DFT results

When WReO6 in Pmma (+1% uniaxial strain along [100]) is calculated with PBEsol, the density of states N(E) averaged over approximately E_F ± 0.4 eV is 0.134 states/eV per atom, the strain energy per atom is 0.998 meV/atom and the uniaxial stress (+ tensile, − compressive) is 2.333 GPa. When Mn2CuAgIn8 in P422 is calculated with revTPSS, the density of states N(E) averaged over approximately E_F ± 0.4 eV is 0.481 states/eV per atom and the largest single-site spin moment (m_max) is 3.380 μ_B. When SrInGe in Pnma (on the lattice of SrInSn) is calculated with PBE+D3(BJ), the density of states N(E) averaged over approximately E_F ± 0.4 eV is 0.388 states/eV per atom. When AuAg9In2 in P4/mmm (-2.4% biaxial strain in the (100) plane) is calculated with LDA (remark: doubtful), the density of states N(E) averaged over approximately E_F ± 0.4 eV is 0.266 states/eV per atom. When W3C in Pnma (-2.4% biaxial strain in the (010) plane) is calculated with WC, the density of states N(E) averaged over approximately E_F ± 0.4 eV is 0.473 states/eV per atom. When Cr2WMoN4 in P3m1 is calculated with WC (remark: doubtful), the density of states N(E) averaged over approximately E_F ± 0.4 eV is 0.584 states/eV per atom. We ran PBE on VNbO4 in Pmma (+3% uniaxial strain along [010], other dimensions held) and found that its density of states N(E) averaged over approximately E_F ± 0.4 eV is 0.416 states/eV per atom, its spin polarization around the Fermi energy is 51.94 %, its largest single-site spin moment (m_max) is 1.085 μ_B, its strain energy per atom is 11.35 meV/atom and its uniaxial stress (+ tensile, − compressive) is 6.409 GPa. When Cr3Hf2ZrN6 in Amm2 (+3% shear strain between [010] and [100]) is calculated with PBEsol, the density of states N(E) averaged over approximately E_F ± 0.4 eV is 0.342 states/eV per atom, the spin polarization around the Fermi energy is 6.57 %, the largest single-site spin moment (m_max) is 2.544 μ_B, the strain energy per atom is 3.857 meV/atom and the shearing stress is 4.083 GPa. When WNbAl10 in P312 (-3% uniaxial strain along [0001], other dimensions held) is calculated with rev-vdW-DF2 (remark: doubtful), the density of states N(E) averaged over approximately E_F ± 0.4 eV is 0.293 states/eV per atom. We ran SCAN on WN in P6_3mc and found that its density of states N(E) averaged over approximately E_F ± 0.4 eV is 0.368 states/eV per atom. When VNbMo2O10 in P4mm (+3.6% shear strain between [001] and [100]) is calculated with PBE, the density of states N(E) averaged over approximately E_F ± 0.4 eV is 0.250 states/eV per atom, the spin polarization around the Fermi energy is -10.09 %, the largest single-site spin moment (m_max) is 0.543 μ_B, the strain energy per atom is 1.205 meV/atom and the shearing stress is 0.716 GPa. We ran PBE on Ga4Al3N3As4 in R3m and found that its density of states N(E) averaged over approximately E_F ± 0.4 eV is 0.116 states/eV per atom.